Calculated properties

At the DFT (PBEsol) level, PbNi2Cl6 in P-31m shows a net magnetic moment of 0.44 μB per atom.

According to PBEsol+SOC, FeNiAs in P-62m (spins parallel) has a net magnetic moment of 0.45 μB per atom.